Simulation summary

compound; method; remark; result
a single Sn adatom at an A step (with a square microfacet) of Ru(0001); DFT (PBEsol); the same calculation in r2SCAN+rVV10 missed its lab check on barriers; "upper-terrace diffusion barrier (hopping) 0.138 eV; hop barrier for an adatom attached at the step's foot, moving along the step 0.512 eV; Ea for step descent by hopping (initial state at the upper step edge) 0.326 eV; EES (hopping), descent saddle relative to terrace saddle 0.419 eV; exchange barrier for interlayer transport down the step, measured from the upper-edge site 0.823 eV; EES (exchange), descent saddle relative to terrace saddle 0.916 eV"
one adsorbed Rh atom at an A-type step (square microfacet) of Rh(111) with an alternating Rh–Al step edge; RPBE; "the same calculation in r2SCAN+rVV10 missed its lab check on barriers; relaxed in another spin state, of nearly the same energy; the added element's arrangement is assumed"; "upper-terrace diffusion barrier (hopping) 0.148 eV; Ea for step descent by hopping (initial state at the upper step edge) 0.691 eV; EES (hopping), descent saddle relative to terrace saddle 0.200 eV; EES (exchange), descent saddle relative to terrace saddle -0.146 eV"
single Mo adatom at a B step (with a triangular microfacet) of fcc Co(111); r2SCAN+rVV10; "this method missed its lab check on barriers; the adatom is metastable, as it's lower once it enters or rearranges the surface; functionals disagree on its spin"; "upper-terrace diffusion barrier (hopping) 0.221 eV; hop barrier for an adatom attached at the step's foot, moving along the step 0.124 eV; Ea for step descent by hopping (initial state at the upper step edge) 0.621 eV; EES (hopping), descent saddle relative to terrace saddle 0.613 eV; exchange barrier for interlayer transport down the step, measured from the upper-edge site 0.131 eV; EES (exchange), descent saddle relative to terrace saddle 0.123 eV"
Hf monomer at an A step (square microfacet) on Pt(111); RPBE; "the same calculation in r2SCAN+rVV10 missed its lab check on barriers; the adatom is metastable, as it's lower once it enters or rearranges the surface"; "upper-terrace diffusion barrier (hopping) 0.139 eV; hop barrier for an adatom attached at the step's foot, moving along the step 0.741 eV; Ea for step descent by hopping (initial state at the upper step edge) 1.030 eV; EES (hopping), descent saddle relative to terrace saddle 0.893 eV; exchange barrier for interlayer transport down the step, measured from the upper-edge site 0.030 eV; EES (exchange), descent saddle relative to terrace saddle -0.107 eV"